Simulation summary

DFT-PBEsol gives rhombohedral Al4C3 (under uniaxial strain of +3% in the [0001] direction, other dimensions fixed) an elastic strain energy of 11.12 meV atom⁻¹ and a uniaxial stress (tension positive) of 10.01 GPa.
MACE-MPA-0 (machine-learned potential) predicts that Hf3Mo2WC3N3 (P31m) (biaxial ε_∥ = -1%, (0001) plane) has a cell volume per atom of 11 Å³ per atom.